First-principles data

HSE06 on r2SCAN geometries run on amorphous In-Ga mixed oxide with a molar In-to-Ga ratio of 2:1, O atom (bonded to 2 In and 2 Ga at 1.90 to 2.28 Å), quenched, defect-free, sample ID 8 (remark: such values missed their lab check; a learned potential made the glass) finished: ¹⁷O quadrupolar coupling constant C_Q = -3.74 MHz
r2SCAN on r2SCAN+rVV10 geometries run on hydroxylated bixbyite Y2O3(111), with 3.1 bridging OH per nm², C atom (in C5HF6O2; bonded to 3 F and C; one of 2 alike) of reacted hexafluoroacetylacetone (enol) (split into C5HF6O2 (on Y) and H (on O)), coverage 0.52 per nm² (remark: other products may be lower) finished: C Bader charge (ground state) = 1.82 e, spread of the C 1s initial-state shifts across like atoms (highest minus lowest) = 0.18 eV
optB88-vdW//rev-vdW-DF2 run on decomposition of CH2CHCH2* to CH2CHCH* + H* over Al/Rh-terminated RhAl(110) in the presence of coadsorbed AlCl (5.9 nm⁻²), surface cell area 1.01 nm² (remark: not checked against measurements; an adsorbed state may be short-lived) finished: reaction energy for separately adsorbed reactants and products = 1.16 eV
PBEsol ΔSCF on r2SCAN+rVV10 geometries run on hydroxylated m-ZrO2(-111) at a bridging OH coverage of 4.5 nm⁻², Cl atom (bonded to Zr of the surface; accepting an H bond from O) of reacted HfCp2Cl2 (split into C10H10ClHf (on O) and Cl (on Zr)), 0.75 nm⁻² coverage (remark: its lab check passed, but had no case like this; other products may be lower) finished: Cl 2p3/2 BE (vs. E_vac of the adsorbate-free surface, one-point calibration to experiment) = 202.64 eV
HSE06 hybrid DFT run on wurtzite GaN (P63mc), Rh on Ga's site, charge -1, spin 3/2, about C3v symmetry, nucleus: Ga with 4 N at 1.90 to 1.97 Å, 3.19 Å from the atom with the most spin, mean of 3 alike (remark: the isotropic part lacks core polarization) finished: principal value of A(⁶⁹Ga) closest to zero = 2.18 MHz, middle principal value of A(⁶⁹Ga) by magnitude = 3.70 MHz, principal value of A(⁶⁹Ga) with the greatest magnitude = 4.70 MHz
DFT (PBEsol) run on interstitial F at the Σ5 (310)[001] symmetric tilt grain boundary in fluorite CoSi2, solute coverage 1.12 atoms/nm² (remark: not checked against measurements; a lower structure may exist) finished: E_seg at the most stable site vs. the same site type in bulk CoSi2 (negative if bound) = -1.29 eV
ωB97M-V//r2SCAN+rVV10 run on TSA/clean GaAs(110), molecularly adsorbed at 0.74 per nm² (remark: the same calculation in r2SCAN+rVV10 missed its lab check) finished: binding energy to the surface (negative if bound) = -0.86 eV
binary-encounter-Bethe (BEB) theory on Hartree-Fock orbitals with an ωB97M-V threshold run on gaseous Ge(OEt)4, name: tetraethoxygermane (remark: this method missed its lab check) finished: maximum total electron-impact ionization cross section = 29.8 Å²
r2SCAN+rVV10 run on substrate-free ZrO2 film with a thickness of 6 cation layers, cut parallel to the (001) plane of the polar Pca21 crystal, c-polar, 1×2 cell, 2 OH⁻ on the +P face and 2 H⁺ on the −P face, 1 Ce-for-Zr per 53 Å² cell, dopants placed mid-slab (remark: not checked against measurements) finished: mean bond-vector displacement upon doping in cation plane 1, counted from the positive polarization face = 0.01 Å, mean bond-vector displacement upon doping in cation plane 2, counted from the positive polarization face = 0.02 Å, mean bond-vector displacement upon doping in cation plane 3, counted from the positive polarization face = 0.05 Å, mean bond-vector displacement upon doping in cation plane 4, counted from the positive polarization face = 0.18 Å, mean bond-vector displacement upon doping in cation plane 5, counted from the positive polarization face = 0.32 Å, mean bond-vector displacement upon doping in cation plane 6, counted from the positive polarization face = 0.25 Å
r2SCAN meta-GGA run on PdSi (Pnma, orthorhombic), self-supporting film (orientation (010), thickness 0.86 nm), 5-layer slab finished: relaxed interlayer spacing d_1,2 (layers numbered from the top) = 1.563 Å, relaxed interlayer spacing d_2,3 (layers numbered from the top) = 1.720 Å, relaxed interlayer spacing d_3,4 (layers numbered from the top) = 1.720 Å
ωB97M-V/SMD//B3LYP-D4 run on Si-Ge bond breaking by OH⁻(aq) in SiGe modeled as a SiF3-Ge(GeH3)3 cluster, 3 additional explicit water molecules, 1 M etchant, associative mechanism (remark: this method missed its lab check) finished: fourth-intermediate Gibbs energy measured from the separated reactants, with the bond broken and a new group on the center, 25 °C = -50.8 kJ/mol, Gibbs free energy change from the separated reactants to the product complex at 25 °C = -150.6 kJ/mol
DFT (PBEsol) run on rock-salt ZnO supercell with 1 of its 16 Zn atoms replaced by Be, zero-stress R3m structure, apc ≤ bpc ≤ cpc, single domain, fixed strain, T = 0 K (remark: the same calculation in r2SCAN+rVV10 missed its lab check; the gap is narrow, which makes responses unsure) finished: ⟨εs⟩ = 25.9, static relative permittivity along the a axis = 25.9, b-axis static dielectric constant = 25.9, static dielectric tensor component εcc = 25.9